First-principles data

Crystal & System & Theory & Remark & Result \\
\hline
gas-phase ligand exchange between MoHF$_{5}$ and AlH$_{3}$ to form MoH$_{2}$F$_{4}$ and AlH$_{2}$F & - & r²SCAN-D4//ωB97X-D3(BJ) & not checked against measurements; a species has a lower, rearranged form & ΔH$_{r}$(T = 298 K) -113.4 kJ/mol \\
gas-phase abstraction SiH(N(CH3)2)3 + CH3 → Si(N(CH3)2)3 + CH4 & - & r²SCAN-D4//ωB97X-D3(BJ) & - & ΔH$_{r}$(T = 298 K) -47.1 kJ/mol \\
the gas-phase insertion WBr5 + SiHCl → W(SiHBrCl)Br4 & - & ωB97M-V//ωB97X-D3(BJ) & this method missed its lab check on transition metals' reaction enthalpies; strong spin-orbit coupling is left out; the bond is only partly broken in the product & ΔH$_{r}$(T = 298 K) -221.9 kJ/mol; Gibbs free energy of reaction at 100 °C and 1 bar -154.8 kJ/mol; Gibbs free energy of reaction at 200 °C and 1 bar -136.3 kJ/mol; Gibbs free energy of reaction at 300 °C and 1 bar -117.7 kJ/mol; Gibbs free energy of reaction at 400 °C and 1 bar -99.3 kJ/mol \\
protonolysis reaction Rh(NH$_{2}$)$_{2}$Cl(g) + NH$_{3}$(g) → Rh(NH$_{2}$)$_{3}$(g) + HCl(g) & - & PW6B95-D3(BJ)//ωB97X-D3(BJ) & the same calculation in ωB97M-V missed its lab check on transition metals' reaction enthalpies & ΔH$_{r}$(T = 298 K) 57.3 kJ/mol \\
gas-phase Cp protonolysis CpTa(CO)4 + N$_{2}$H$_{4}$ → Ta(NH$_{2}$NH)(CO)$_{4}$ + CpH & - & PBE0-D3(BJ)//ωB97X-D3(BJ) & the same calculation in ωB97M-V missed its lab check on transition metals' reaction enthalpies & ΔH$_{r}$(T = 298 K) 124.8 kJ/mol \\
the gas-phase reaction Mo(CO)5 + SiH(OSiH3)3 → MoH(Si(OSiH3)3)(CO)5 & second reactant: a molecular model of a hydride; surface modeled: silica & PW6B95-D3(BJ)//ωB97X-D3(BJ) & not checked against measurements; the bond is only partly broken in the product & ΔH$_{r}$(T = 298 K) -73.0 kJ/mol \\
protonolysis reaction BBr$_{2}$OH(g) + H$_{2}$O(g) → BBr(OH)$_{2}$(g) + HBr(g) & - & ωB97M-V//ωB97X-D3(BJ) & - & ΔH$_{r}$(T = 298 K) -65.3 kJ/mol; Gibbs free energy of reaction at 100 °C and 1 bar -59.7 kJ/mol; Gibbs free energy of reaction at 200 °C and 1 bar -58.2 kJ/mol; Gibbs free energy of reaction at 300 °C and 1 bar -56.7 kJ/mol; Gibbs free energy of reaction at 400 °C and 1 bar -55.3 kJ/mol \\
the gas-phase reaction MoH2Cp2 + C6H5OH → MoH2(OC6H5)Cp + CpH & second reactant: a molecular model of a phenolic hydroxyl; surface modeled: an oxidised carbon mask, or a resist & ωB97M-V//ωB97X-D3(BJ) & not checked against measurements & ΔH$_{r}$(T = 298 K) 146.8 kJ/mol; Gibbs free energy of reaction at 100 °C and 1 bar 135.5 kJ/mol; Gibbs free energy of reaction at 200 °C and 1 bar 133.4 kJ/mol; Gibbs free energy of reaction at 300 °C and 1 bar 131.5 kJ/mol; Gibbs free energy of reaction at 400 °C and 1 bar 129.7 kJ/mol \\
protonolysis reaction ScCl$_{3}$(g) + HBr(g) → ScBrCl$_{2}$(g) + HCl(g) & - & ωB97M-V//ωB97X-D3(BJ) & this method missed its lab check on transition metals' reaction enthalpies & ΔH$_{r}$(T = 298 K) 0.0 kJ/mol; Gibbs free energy of reaction at 100 °C and 1 bar -2.5 kJ/mol; Gibbs free energy of reaction at 200 °C and 1 bar -3.1 kJ/mol; Gibbs free energy of reaction at 300 °C and 1 bar -3.6 kJ/mol; Gibbs free energy of reaction at 400 °C and 1 bar -4.2 kJ/mol \\
homogeneous gas reaction of RuH$_{2}$(PF$_{3}$)$_{3}$ with N$_{2}$O yielding RuH$_{2}$(O)(PF$_{3}$)$_{3}$ and N$_{2}$ by transfer of an oxygen atom & - & PBE0-D3(BJ)//ωB97X-D3(BJ) & the same calculation in ωB97M-V missed its lab check on transition metals' reaction enthalpies; a species has a lower, rearranged form; a species is a high-lying triplet, not what would really form & ΔH$_{r}$(T = 298 K) -27.1 kJ/mol \\
gas-phase ligand exchange between Sn(C$_{2}$H$_{5}$)(CH$_{3}$)$_{3}$ and Zn(C$_{2}$H$_{5}$)$_{2}$ to form Sn(C$_{2}$H$_{5}$)$_{2}$(CH$_{3}$)$_{2}$ and Zn(C$_{2}$H$_{5}$)(CH$_{3}$) & - & ωB97M-V//ωB97X-D3(BJ) & not checked against measurements & ΔH$_{r}$(T = 298 K) -9.4 kJ/mol; Gibbs free energy of reaction at 100 °C and 1 bar -7.9 kJ/mol; Gibbs free energy of reaction at 200 °C and 1 bar -7.3 kJ/mol; Gibbs free energy of reaction at 300 °C and 1 bar -6.8 kJ/mol; Gibbs free energy of reaction at 400 °C and 1 bar -6.2 kJ/mol \\
gas-phase oxidative addition Pt(acac)2 + N2H4 → Pt(acac)2(NH2)2 & acac: acetylacetonate & ωB97M-V//ωB97X-D3(BJ) & this method missed its lab check on transition metals' reaction enthalpies & ΔH$_{r}$(T = 298 K) -7.3 kJ/mol; Gibbs free energy of reaction at 100 °C and 1 bar 52.3 kJ/mol; Gibbs free energy of reaction at 200 °C and 1 bar 68.2 kJ/mol; Gibbs free energy of reaction at 300 °C and 1 bar 83.8 kJ/mol; Gibbs free energy of reaction at 400 °C and 1 bar 99.1 kJ/mol \\
protonolysis reaction Rh(CH$_{2}$CHCH$_{2}$)(CO)$_{2}$(g) + CH$_{3}$SH(g) → Rh(CH$_{3}$S)(CO)$_{2}$(g) + CH$_{3}$CHCH$_{2}$(g) & - & PBE0-D3(BJ)//ωB97X-D3(BJ) & the same calculation in ωB97M-V missed its lab check on transition metals' reaction enthalpies & ΔH$_{r}$(T = 298 K) 31.9 kJ/mol \\
protonolysis reaction SnH$_{2}$(CH$_{3}$)$_{2}$(g) + H$_{2}$(g) → SnH$_{3}$(CH$_{3}$)(g) + CH$_{4}$(g) & - & ωB97M-V//ωB97X-D3(BJ) & - & ΔH$_{r}$(T = 298 K) -35.3 kJ/mol; Gibbs free energy of reaction at 100 °C and 1 bar -39.2 kJ/mol; Gibbs free energy of reaction at 200 °C and 1 bar -40.0 kJ/mol; Gibbs free energy of reaction at 300 °C and 1 bar -40.4 kJ/mol; Gibbs free energy of reaction at 400 °C and 1 bar -40.7 kJ/mol \\
the gas-phase ligand exchange TaF5 + GeH4 → TaHF4 + GeH3F & - & PBE0-D3(BJ)//ωB97X-D3(BJ) & not checked against measurements & ΔH$_{r}$(T = 298 K) 118.2 kJ/mol \\
the gas-phase abstraction NbH3Cp2 + CH3 → NbH2Cp2 + CH4 & - & PBE0-D3(BJ)//ωB97X-D3(BJ) & the same calculation in ωB97M-V missed its lab check on transition metals' reaction enthalpies & ΔH$_{r}$(T = 298 K) -179.6 kJ/mol \\
gas-phase reaction CH3CH2N(CH3)CH3 → N(CH3)2 + C2H5 & - & CCSD(T)//PBE0-D3(BJ) & - & ΔH$_{r}$(T = 298 K) 327.2 kJ/mol \\
the gas-phase ligand exchange RhCl3 + GeH4 → RhHCl2 + GeH3Cl & - & CCSD(T)//ωB97X-D3(BJ) & not checked against measurements; a ground state's spin is unsure; a large T1 diagnostic & ΔH$_{r}$(T = 298 K) -82.3 kJ/mol \\
the gas-phase protolysis MoF5I + HI → MoF4I2 + HF & - & ωB97M-V//ωB97X-D3(BJ) & this method missed its lab check on transition metals' reaction enthalpies & ΔH$_{r}$(T = 298 K) 29.8 kJ/mol; Gibbs free energy of reaction at 100 °C and 1 bar 33.5 kJ/mol; Gibbs free energy of reaction at 200 °C and 1 bar 34.8 kJ/mol; Gibbs free energy of reaction at 300 °C and 1 bar 36.2 kJ/mol; Gibbs free energy of reaction at 400 °C and 1 bar 37.6 kJ/mol \\
protonolysis reaction ReCl$_{5}$(g) + N$_{2}$H$_{4}$(g) → Re(NH$_{2}$NH)Cl$_{4}$(g) + HCl(g) & - & ωB97M-V//ωB97X-D3(BJ) & this method missed its lab check on transition metals' reaction enthalpies; strong spin-orbit coupling is left out & ΔH$_{r}$(T = 298 K) -74.6 kJ/mol; Gibbs free energy of reaction at 100 °C and 1 bar -72.8 kJ/mol; Gibbs free energy of reaction at 200 °C and 1 bar -72.5 kJ/mol; Gibbs free energy of reaction at 300 °C and 1 bar -72.4 kJ/mol; Gibbs free energy of reaction at 400 °C and 1 bar -72.5 kJ/mol \\
vapor-phase protolysis MoOCl$_{4}$ + CH$_{3}$C(O)OH -> MoO(CH$_{3}$C(O)O)Cl$_{3}$ + HCl & - & PBE0-D3(BJ)//ωB97X-D3(BJ) & the same calculation in ωB97M-V missed its lab check on transition metals' reaction enthalpies & ΔH$_{r}$(T = 298 K) -1.7 kJ/mol \\
the gas-phase ligand exchange MoOCl3 + SiH2Cl2 → MoH(O)Cl2 + SiHCl3 & - & r²SCAN-D4//ωB97X-D3(BJ) & not checked against measurements & ΔH$_{r}$(T = 298 K) 2.1 kJ/mol \\
SiH$_{3}$N(CH$_{3}$)$_{2}$ + SiHCl → CH$_{3}$N(CH$_{3}$)SiH$_{2}$SiH$_{2}$Cl (insertion, gas phase) & - & PBE0-D3(BJ)//ωB97X-D3(BJ) & - & ΔH$_{r}$(T = 298 K) -202.6 kJ/mol \\
gas-phase ligand exchange between VOCl$_{3}$ and SiH$_{2}$Cl$_{2}$ to form VH(O)Cl$_{2}$ and SiHCl$_{3}$ & - & CCSD(T)//ωB97X-D3(BJ) & not checked against measurements & ΔH$_{r}$(T = 298 K) 39.0 kJ/mol \\